* nickel disilicide [Fm-3m], interstitial Al (Al_i): LAK + defect scattering theory (remark: not checked against measurements; the real crystal may never be dilute in its defects; may not be converged with the cell's size) residual resistivity per atomic percent in the dilute limit 5.08 μΩ cm per at.%
* nickel monosilicide [Pnma], Zr substitutional on Ni (Zr_Ni): r2SCAN + defect scattering theory (remark: not checked against measurements) average residual resistivity per at.% over crystal directions, dilute limit 45.1 μΩ cm per at.%, dρ_0,a/dc (c → 0) 34.5 μΩ cm per at.%, specific residual resistivity along the b axis (dilute limit) 51.9 μΩ cm per at.%, dilute-limit defect resistivity per at.% for current along c 49.1 μΩ cm per at.%
* zirconium trialuminide [I4/mmm], Si substitutional on Zr (Si_Zr), tetragonal D0₂₃ phase, Pearson symbol tI16: LAK + defect scattering theory (remark: not checked against measurements) average residual resistivity per at.% over crystal directions, dilute limit 23.5 μΩ cm per at.%
* columbium [Im-3m], vacancy (Vac_Nb): RPBE + defect scattering theory residual resistivity per atomic percent in the dilute limit 5.22 μΩ cm per at.%